Calculated properties

1. (110)-oriented VS2 surface [#119]: r2SCAN surface energy 0.2 J/m²
2. (011)-oriented Sr2ZnTaO5F surface [#7]: r2SCAN (remark: may be polar) surface energy 1.6 J/m²
3. (110)-oriented cubic Laves phase ZrW2 surface: r2SCAN surface energy 3.2 J/m²
4. (110)-oriented SrCaPrSbO6 surface [#2]: r2SCAN surface energy 1.1 J/m²
5. (001)-oriented CaRh2O4 surface [#62]: r2SCAN surface energy 1.7 J/m²
6. LiMg2InTe4 [I-4], (110) surface: r2SCAN+rVV10 surface energy 0.6 J/m²
7. (101)-oriented ordered Ba0.5Sr1.5TiGeO6 surface [#123]: r2SCAN surface energy 1.1 J/m²
8. (110)-oriented Fe3ZnC surface [#221]: r2SCAN surface energy 2.1 J/m²
9. (105)-oriented Ba3Zr2O6 surface [#139]: r2SCAN surface energy 0.8 J/m²
10. (10-13)-oriented Pt3AgSn6 surface [#164]: r2SCAN surface energy 0.5 J/m²
11. (001)-oriented Y7Co6Al5 surface [#31]: r2SCAN surface energy 1.3 J/m²
12. (101)-oriented stannite-type Cu2HgSiTe4 surface: r2SCAN surface energy 0.3 J/m²
13. (100)-oriented ordered Sc2Se0.5S2.5 surface [#12]: r2SCAN surface energy 0.5 J/m²
14. (001)-oriented C16H19 surface [#2]: r2SCAN+rVV10 surface energy 0.0 J/m²
15. (0001)-oriented ZnTi3N2 surface [#194]: r2SCAN surface energy 1.9 J/m²
16. (110)-oriented brownmillerite Sr2In2O5 surface [#46]: r2SCAN surface energy 1.3 J/m²